DFT results

We ran r2SCAN+rVV10 with HSE06 band edges on the tantalum nitride (100) [Fm-3m]/lithium niobate (11-20) [R3c] interface (remark: this method failed a lab check: a barrier's change between two metals on one substrate) and found that its Schottky barrier to the conduction band is 0.60 eV and its Schottky barrier to the valence band is 4.44 eV.
When amorphous Hf2La2O7 on Si3Ge is calculated with r2SCAN with hybrid band edges (remark: a learned potential made the glass; this method failed its lab check), the electron barrier height is 1.914 eV and the hole barrier height is 2.938 eV.
When O interstitial at the NiGe(101)/Ge(111) interface (1.79×10¹⁴ cm⁻²) is calculated with HSE (remark: another sort of site lies lower; an idealized interface; the same calculation in r2SCAN failed its lab check), the n-type Schottky barrier height is 0.55 eV and the hole Schottky barrier height is 0.20 eV.
We ran r2SCAN+rVV10 with HSE06 band edges on the erbium arsenide (100) [Fm-3m]/magnesium tetraboride (101) [Pnma] interface (remark: this method failed a lab check: a barrier's change between two metals on one substrate; 4f levels left out) and found that its Schottky barrier to the conduction band is 0.84 eV and its Schottky barrier to the valence band is -0.17 eV.
We ran r2SCAN with HSE06 band edges on a titanium digermanide contact to gallium nitride (0001) (remark: this method failed its lab check) and found that its Schottky barrier to the conduction band is 0.55 eV and its Schottky barrier to the valence band is 2.60 eV.
When the scandium monosulfide (100) [Fm-3m]/zinc metagermanate (0001) [R-3] interface is calculated with r2SCAN+rVV10 with HSE06 band edges (remark: this method failed a lab check: a barrier's change between two metals on one substrate), the Schottky barrier to the conduction band is 0.15 eV and the Schottky barrier to the valence band is 4.31 eV.
We ran r2SCAN with HSE06 band edges on a niobium nitride contact to SiGe(001) (remark: this method failed its lab check) and found that its Schottky barrier to the conduction band is 1.03 eV and its Schottky barrier to the valence band is 0.00 eV.
When a platinum(111) contact to 1L-ZrSe2 is calculated with r2SCAN+rVV10 with HSE06 band edges (remark: the sheet didn't stay whole; this method failed a lab check: a barrier's change between two contacts, against spectra), the Schottky barrier to the conduction band is 0.506 eV and the Schottky barrier to the valence band is 0.536 eV.
When (11-21)-oriented Er3Si5 contact on (001)-oriented silicon, with selenium substituted for silicon at the interface (1.69×10¹⁴ cm⁻²) is calculated with r²SCAN (remark: another sort of site lies lower; a lone dopant may differ; an idealized interface; this method failed its lab check), the n-type Schottky barrier height is 0.31 eV and the hole Schottky barrier height is 0.47 eV.
When the scandium monotelluride (10-10) [P6_3/mmc]/HZO(110) [P-1] [baddeleyite (110)] interface is calculated with r2SCAN+rVV10 with HSE06 band edges (remark: this method failed a lab check: a barrier's change between two metals on one substrate), the Schottky barrier to the conduction band is 0.67 eV and the Schottky barrier to the valence band is 4.70 eV.
When the SrSn(010) [Cmcm]/AlWO4(20-1) [C2/m] interface is calculated with r2SCAN+rVV10 with HSE06 band edges (remark: this method failed a lab check: a barrier's change between two metals on one substrate), the Schottky barrier to the conduction band is 0.34 eV and the Schottky barrier to the valence band is 1.99 eV.
We ran r2SCAN with hybrid band edges on amorphous TixZr1−xO2 (x = 0.6) deposited on 1L-MoTe2 (remark: a learned potential made the glass; this method failed its lab check) and found that its electron barrier height is 0.27 eV and its hole barrier height is 3.325 eV.
When amorphous Nb0.9Ga0.1O2.4 deposited on 4H-SiC is calculated with r2SCAN with hybrid band edges (remark: a learned potential made the glass; this method failed a lab check: barrier for electrons), the electron barrier height is -0.182 eV.
When the tungsten carbide (10-10) [P-6m2]/Sc4C3(110) [I-43d] interface is calculated with r2SCAN+rVV10 with HSE06 band edges (remark: this method failed a lab check: a barrier's change between two metals on one substrate), the Schottky barrier to the conduction band is 0.79 eV and the Schottky barrier to the valence band is 0.18 eV.
When P6/mmm TaB2(0001) on F-43m CuBr(110) is calculated with r2SCAN+rVV10 with HSE06 band edges (remark: this method failed a lab check: a barrier's change between two metals on one substrate), the Schottky barrier to the conduction band is 1.19 eV and the Schottky barrier to the valence band is 1.00 eV.
When an indium bismuthide contact to aluminum antimonide (001) is calculated with r2SCAN with HSE06 band edges (remark: this method failed its lab check), the Schottky barrier to the conduction band is 1.38 eV and the Schottky barrier to the valence band is 0.20 eV.